{"formula": "tetragonal Mn3P", "sg": "I-4, no. 82", "case": "uniaxial [001] strain of -1.6%", "xc": "HSE06", "total magnetic moment per atom [μB/atom]": 1.62}
{"formula": "orthorhombic W2VSnS8", "sg": "Imm2, no. 44", "case": "-2.25% isotropic strain within the (010) plane", "xc": "LDA", "total magnetic moment per atom [μB/atom]": 0.08}
{"formula": "tetragonal CrPd3", "sg": "I4/mmm, no. 139", "case": "at 7.5 GPa", "xc": "r²SCAN", "total magnetic moment per atom [μB/atom]": 0.83}
{"formula": "trigonal Na2ReF6", "sg": "P-3m1, no. 164", "xc": "AM05", "total magnetic moment per atom [μB/atom]": 0.33}